Simulation summary

According to PET-OMat-S (machine-learned potential), MgZnO2 (P3m1) (-1.5% biaxial strain in the (0001) plane) has an E_strained − E_unstrained of 3.567 meV atom⁻¹ and an average in-plane stress (tensile positive) of -3.113 GPa.
At the GFN1-xTB (tight binding) level, monoclinic Ga2AlAs3 (Cm, no. 8) (-1% [100] uniaxial strain) shows an E_strained − E_unstrained of 0.574 meV atom⁻¹ and a tension-positive uniaxial stress of -0.787 GPa.
According to GFN1-xTB (tight binding), cubic Si3C5 (P-43m, no. 215) ((001) in-plane biaxial strain of -2.25%) has an E_strained − E_unstrained of 14.18 meV atom⁻¹ and an average in-plane stress (tensile positive) of -10.71 GPa.
According to GFN1-xTB (tight binding), monoclinic HfGeSi4N8 (Pm, no. 6) (+2.4% equibiaxial strain in (001), other strain components zero) has an E_strained − E_unstrained of 13.52 meV atom⁻¹ and an average in-plane stress (tensile positive) of 7.203 GPa.
At the PET-OMAD-S (machine-learned potential) level, orthorhombic PtNiSi2 (Pmc21, no. 26) (under uniaxial strain of -4.5% in the [001] direction, other dimensions fixed) shows an E_strained − E_unstrained of 27.27 meV atom⁻¹ and a tension-positive uniaxial stress of -15.71 GPa.
According to DFT (PBE), rhombohedral ordered GaP0.4As0.4Sb0.2 (R3m, no. 160) ((0001) in-plane biaxial strain of -1.5%) has an E_strained − E_unstrained of 5.207 meV atom⁻¹ and an average in-plane stress (tensile positive) of -2.273 GPa.
According to MACE-MPA-0 (machine-learned potential), β-NaFeO2-type MgSiN2 ((010) in-plane biaxial strain of -1%) has an E_strained − E_unstrained of 1.784 meV atom⁻¹ and an average in-plane stress (tensile positive) of -2.622 GPa.
According to DFT-LDA, TiO2-II (Pbcn, no. 60) (-0.5% [001] uniaxial strain) has an E_strained − E_unstrained of 0.250 meV atom⁻¹ and a tension-positive uniaxial stress of -1.338 GPa.
According to DFT (PBE), orthorhombic Ba3ZrTi2O9 (Amm2, no. 38) (+3% equibiaxial strain in (100), other strain components zero) (remark: doubtful) has an E_strained − E_unstrained of 15.04 meV atom⁻¹.
At the DFT (PBE) level, tetragonal InHF2 (P4/mmm, no. 123) ((001) in-plane biaxial strain of +1.5%) shows an E_strained − E_unstrained of 4.874 meV atom⁻¹ and an average in-plane stress (tensile positive) of 3.096 GPa.
According to PET-OMat-S (machine-learned potential), trigonal ordered W0.25Mo0.75N (P3m1, no. 156) ((0001) in-plane biaxial strain of -0.8%) has an E_strained − E_unstrained of 2.917 meV atom⁻¹ and an average in-plane stress (tensile positive) of -5.855 GPa.
At the SevenNet-0 (machine-learned potential) level, an ultrathin sheet of ZrSSe (isotropic in-plane strain of +2%) shows an E_strained − E_unstrained of 6.847 meV atom⁻¹ and a mean in-plane 2D stress (positive = tensile) of 1.311 N/m.
According to PET-OMat-S (machine-learned potential), orthorhombic CaCO3 (Pnma, no. 62) ((001) in-plane biaxial strain of +0.8%) has an E_strained − E_unstrained of 0.439 meV atom⁻¹ and an average in-plane stress (tensile positive) of 0.680 GPa.
According to GFN1-xTB (tight binding), rock salt AgCl (Fm-3m, no. 225) (under uniaxial strain of +1.6% in the [001] direction, other dimensions fixed) has an E_strained − E_unstrained of 1.715 meV atom⁻¹ and a tension-positive uniaxial stress of 1.525 GPa.
According to rigid-ion Morse (force field), rhombohedral ZnSnO3 (R32, no. 155) (-3.6% equibiaxial strain in (0001), other strain components zero) has an E_strained − E_unstrained of 38.85 meV atom⁻¹ and an average in-plane stress (tensile positive) of -17.05 GPa.
According to DFT (PBE), tetragonal Cu2ZnSnS4 (I-4, no. 82) (strained +1.12% in shear between [100] and [001]) has an E_strained − E_unstrained of 0.329 meV atom⁻¹ and a shearing stress of 0.465 GPa.
According to DFT (PBE), 2H-ScCuO2 (P63/mmc) (+2.4% biaxial strain in the (10-10) plane) has an E_strained − E_unstrained of 14.03 meV atom⁻¹ and an average in-plane stress (tensile positive) of 6.927 GPa.
At the DFT (PBE) level, monoclinic ordered PbSe0.5Te0.5 (Pm, no. 6) ((010) in-plane biaxial strain of -3%) (remark: doubtful) shows an E_strained − E_unstrained of 14.49 meV atom⁻¹.
At the DFT (PBE) level, orthorhombic ordered PbHf0.5Ti0.5O3 (Pmm2, no. 25) (+1% equibiaxial strain in (001), other strain components zero) shows an E_strained − E_unstrained of 2.752 meV atom⁻¹ and an average in-plane stress (tensile positive) of 3.047 GPa.
According to PET-MAD-S 1.6 (machine-learned potential), cubic GaN (-1.5% [111] uniaxial strain) has an E_strained − E_unstrained of 2.999 meV atom⁻¹ and a tension-positive uniaxial stress of -5.650 GPa.
According to PET-OMat-S (machine-learned potential), triclinic Ga6As3PSb2 (P1, no. 1) (+3% equibiaxial strain in (001), other strain components zero) has an E_strained − E_unstrained of 18.29 meV atom⁻¹ and an average in-plane stress (tensile positive) of 3.620 GPa.
According to PET-MAD-S 1.6 (machine-learned potential), trigonal NbMoN2 (P-3m1, no. 164) ((0001) in-plane biaxial strain of -1%) has an E_strained − E_unstrained of 3.345 meV atom⁻¹ and an average in-plane stress (tensile positive) of -5.274 GPa.
According to DFT (PBE), monoclinic BaS2 (C2/c, no. 15) (strained +4.5% in shear between [100] and [010]) has an E_strained − E_unstrained of 2.234 meV atom⁻¹ and a shearing stress of 0.532 GPa.
At the r2SCAN meta-GGA level, rhombohedral LiBiTiSnO6 (R3, no. 146) (+2.25% [11-20] uniaxial strain) shows an E_strained − E_unstrained of 0.578 meV atom⁻¹ and a tension-positive uniaxial stress of 0.838 GPa.
At the PET-MAD-S 1.6 (machine-learned potential) level, trigonal ScAl3O6 (P-3m1, no. 164) ((0001) in-plane biaxial strain of -1%) shows an E_strained − E_unstrained of 2.852 meV atom⁻¹ and an average in-plane stress (tensile positive) of -4.836 GPa.
According to MACE-MPA-0+D3(BJ) (machine-learned potential), ilmenite CdSnO3 (R-3, no. 148) ((10-10) in-plane biaxial strain of +1%) has an E_strained − E_unstrained of 1.601 meV atom⁻¹ and an average in-plane stress (tensile positive) of 1.923 GPa.
At the MACE-MPA-0 (machine-learned potential) level, GaP (R-3m) (+3.6% biaxial strain in the (0001) plane, other dimensions held) shows an E_strained − E_unstrained of 27.95 meV atom⁻¹ and an average in-plane stress (tensile positive) of 5.250 GPa.
According to DFT (PBEsol), trigonal InAl5N6 (P3m1, no. 156) (strained +3.6% in shear between [1-100] and [11-20]) has an E_strained − E_unstrained of 4.742 meV atom⁻¹ and a shearing stress of 3.750 GPa.
At the SevenNet-l3i5 (machine-learned potential) level, W (Im-3m) (-0.5% biaxial strain in the (110) plane) shows an E_strained − E_unstrained of 0.997 meV atom⁻¹ and an average in-plane stress (tensile positive) of -1.978 GPa.
According to MACE-MPA-0 (machine-learned potential), orthorhombic Fe2CoPd (Pmmm, no. 47) ((010) in-plane biaxial strain of -1.5%) has an E_strained − E_unstrained of 2.163 meV atom⁻¹ and an average in-plane stress (tensile positive) of -1.674 GPa.
At the DFT-LDA level, tetragonal PbZrO3 (P4mm, no. 99) ((001) in-plane biaxial strain of -2.25%) shows an E_strained − E_unstrained of 10.20 meV atom⁻¹ and an average in-plane stress (tensile positive) of -5.080 GPa.
According to r2SCAN meta-GGA, CdZnO2 (Cm) (+3.38% shear strain between [010] and [100]) has an E_strained − E_unstrained of 1.146 meV atom⁻¹ and a shearing stress of 0.767 GPa.